Simulation summary

| Crystal | Space group | System | Functional | Remark | Result |
|---|---|---|---|---|---|
| BAs | F-43m, no. 216 | interstitial Frank partial, Burgers vector 1/3⟨111⟩, line along ⟨110⟩, fault plane (111), lowest core structure found, dipole array with cores 17 Å apart | dielectric-dependent r2SCAN hybrid on r2SCAN geometries | not checked against measurements; the cell has little or no gap, so it may not be converged | average line energy of the As- and B-terminated dislocation cores, sum of core, elastic strain and fault terms 1.982 eV/Å |
| Ge | Fd-3m | perfect 60° dislocation, Burgers vector 1/2⟨110⟩, line along ⟨110⟩, glide plane (111), core structure: glide set, with a 5/7 ring and its core atoms paired along the line, dipole array with cores 20 Å apart | HSE06 on r2SCAN geometries | not checked against measurements; the cell has little or no gap, so it may not be converged | line energy of the dislocation, sum of core energy and elastic strain energy 0.944 eV/Å |
| InAs | F-43m | perfect screw dislocation, Burgers vector 1/2⟨110⟩, line along ⟨110⟩, core structure: glide set, reconstructed with a double period, dipole array with cores 21 Å apart | LAK on r2SCAN geometries | not checked against measurements | line energy of the dislocation, sum of core energy and elastic strain energy 0.644 eV/Å |
| Ni | Fm-3m, no. 225 | 1/2⟨110⟩ dislocation with its line perpendicular to the Burgers vector, Burgers vector 1/2⟨110⟩, line along ⟨112⟩, glide plane (111), dipole array with cores 22 Å apart | r2SCAN on RPBE geometries | not checked against measurements | line energy of the dislocation, sum of core energy and elastic strain energy 0.961 eV/Å |